DFT results

crystal  theory  result
AlPO4(0001)/rhombohedral Al2O3(0001) junction  r2SCAN+rVV10  work of separation per unit area 3.05 J/m^2; minimum interfacial distance 1.72 Å; interfacial dipole 2.19 eV
CaSb2O6(11-20)/AlN(10-10) junction  r2SCAN+rVV10  work of separation per unit area 2.87 J/m^2; minimum interfacial distance 1.75 Å; interfacial dipole 0.840 eV
tetragonal HfO2(101)/HfS2(0001) junction  r2SCAN+rVV10  work of separation per unit area 0.440 J/m^2; minimum interfacial distance 3.09 Å; interfacial dipole 0.719 eV
I-42d CuInS2(101) on F-43m ZnTe(110)  r2SCAN+rVV10  work of separation per unit area 0.592 J/m^2; minimum interfacial distance 2.35 Å; interfacial dipole 0.418 eV
hexagonal NbN(10-11)/SrMg(111) junction, lattice match 4  r2SCAN+rVV10  work of separation per unit area 1.85 J/m^2; minimum interfacial distance 2.19 Å; contact potential across the interface 0.939 eV
CdZnTe2(100) [zincblende (110)]/Bi2SiO5(110) junction  r2SCAN+rVV10  work of separation per unit area 0.414 J/m^2; minimum interfacial distance 2.17 Å; interfacial dipole 1.02 eV
PbBi2S4(001)/NdOCl(001) junction  r2SCAN+rVV10  work of separation per unit area 0.433 J/m^2; minimum interfacial distance 3.11 Å; interfacial dipole -0.170 eV
PtGeSe(010)/BaSnO3(100) junction  r2SCAN+rVV10  work of separation per unit area 0.632 J/m^2; minimum interfacial distance 2.82 Å; interfacial dipole -0.750 eV